Computed values

* SiICl2 (C2/m, No. 12): r2SCAN+D4 E_f -1.0 eV/atom
* RbAs (P21/c, No. 14): r2SCAN+rVV10 E_f -0.6 eV/atom
* As2O3 (P42/mbc): PBE E_f -0.9 eV/atom; vs experimental value: As2O3 (claudetite, P21/c): formation enthalpy = -655.67 kJ/mol (298.15 K)
* Sc2Mn (I4/mcm, No. 140): PBE E_f 0.0 eV/atom
* copper thiochromite (CuCr2S4) (P2/m, No. 10): PBE E_f -0.5 eV/atom
* lanthanum bromide (LaBr3) (P63/mmc, No. 194): r2SCAN+D4 E_f -2.2 eV/atom; vs experimental value: LaBr3 (P63/m): formation enthalpy = -907.2 kJ/mol
* VMnB2 (P21/m, No. 11): r²SCAN E_f -0.6 eV/atom
* Na5Ni3F18 (P312, No. 149): r2SCAN+U E_f -2.1 eV/atom
* TlAu2(CN)3 (R3m, No. 160): r²SCAN E_f 0.3 eV/atom
* NaSrTlSn (F-43m, No. 216): r²SCAN E_f -0.4 eV/atom
* Mn(NH3)2I2 (Pbam, No. 55): r2SCAN+rVV10 E_f -0.6 eV/atom; vs experimental value: Mn(NH3)2I2 (phase not stated): formation enthalpy = -124.7 kcal/mol (single crystal, 298 K)
* NaSnC4 (P-3m1, No. 164): r2SCAN+rVV10 E_f 0.0 eV/atom
* hexagonal barium zirconium selenide (P63/mmc, No. 194): r2SCAN+rVV10 E_f -1.9 eV/atom
* ordered Ba0.5Sr0.5HfO3 (Imm2, No. 44): r2SCAN+rVV10 E_f -3.7 eV/atom
* potassium tetrafluoroferrate(III) (KFeF4) (Pmm2, No. 25): PBE E_f -2.4 eV/atom
* Sc3CNCl2 (R3m): r2SCAN+rVV10 E_f -1.9 eV/atom
* LiAgF3 (P21/c): r²SCAN E_f -2.0 eV/atom
* SrCaAs (I4/mmm, No. 139): r2SCANh E_f -1.2 eV/atom
* SrS2O6 (P21/c): r²SCAN E_f -1.9 eV/atom
* copper(II) chloride (CuCl2) (P42/mnm, No. 136): r2SCAN+rVV10 E_f -0.8 eV/atom; vs experimental value: CuCl2 (C2/m): formation enthalpy = -220.1 kJ/mol (298 K)
* Li2PdSb (F-43m, No. 216): r²SCAN E_f -0.7 eV/atom
* HfNiSi (Pnma, No. 62): PBEsol E_f -1.0 eV/atom
* CsEuI2Br (P4/mbm, No. 127): r2SCAN+rVV10 E_f -1.9 eV/atom
* magnesium metavanadate (MgV2O6) (C2/m, No. 12): r²SCAN E_f -2.6 eV/atom